{"compound": "C-type scandium(III) oxide", "system": "(F_O–Hᵢ) defect complex, charge state 0, C1 symmetry", "method": "PBEsol at r2SCAN's lattice", "shortest defect bond length d_H-Sc from a single-k-point calculation in the 80-site supercell [Å]": 1.972, "mean bond length d_F–Sc from the defect F to its 2 nearest Sc atoms (80-atom host supercell, 1×1×1 k-mesh) [Å]": 2.185}
{"compound": "reactant complex of the gas-phase protolysis SiCl(CH3)2(N(CH3)2) + HCl → SiCl2(CH3)(N(CH3)2) + CH4", "system": "S = 0", "method": "ωB97X-D3(BJ)", "Si–C distance (bond broken in the reaction) [Å]": 1.85, "Mayer bond order (MBO) of the Si–C bond cleaved during the reaction": 1.19, "H–Cl distance (bond broken in the reaction) [Å]": 1.39, "Mayer bond order (MBO) of the H–Cl bond cleaved during the reaction": 0.80, "Si–Cl separation for the bond created by the reaction [Å]": 3.73, "MBO(Si–Cl) for the bond formed during the reaction": 0.04}